At the DFT (r2SCAN) level, Mn3Ge2 [R-3m, No. 166] shows a G-modulus of 70 GPa and an E-modulus of 159 GPa.
At the DFT (r2SCAN) level, the (100) surface plane of K2CdO2 [Pbcn, No. 60] shows an E_vac − E_VBM of 2.99 eV.